DFT results

formula & case & theory & imaginary frequency ν‡ (absolute value) [cm⁻¹] & Σq_Hirshfeld (atoms of reactant 1) [e] \\
\hline
transition state of the gas-phase oxidative addition Ir(acac)(cod) + H2 → IrH2(acac)(cod) & singlet path; acac: acetylacetonate, cod: 1,5-cyclooctadiene & ωB97X-D3(BJ) & 553 & -0.01 \\